When NiWO(PO4)2 (Pnma) is calculated with HSE06, on the structure from r2SCAN+U, the optical dielectric constant is 3.16. When VBO₄ (I4̄, tetragonal) is calculated with PBEsol, the optical dielectric constant is 3.53, the min ω_opt(Γ) is 78 1/cm, the top of the phonon spectrum at Γ with the LO–TO correction applied is 1133 1/cm and the width of the range with a negative dielectric constant within the 770–1250 cm⁻¹ window is 292 1/cm. We ran r2SCAN on Pb7Sb2F20 (Imm2) and found that its optical dielectric constant is 3.14. When RuTiYO₆ (P2₁/m, monoclinic) is calculated with HSE06, on the structure from r2SCAN, the optical dielectric constant is 5.29.